Computed values

PtRuSb₄ (Pc) (no spin) was studied in r²SCAN, where its V/N equals 22.7 Å³/atom.

BaIn₂LiP₃ (P6₃/mmc) was studied in r²SCAN, where its ρ_calc equals 4.39 g cm⁻³, its energy above the convex hull of competing phases equals 181 meV per atom, its E_coh per atom equals 3.25 eV atom⁻¹ and its electronic density of states at the Fermi level N(EF) equals 0.03 per eV per atom.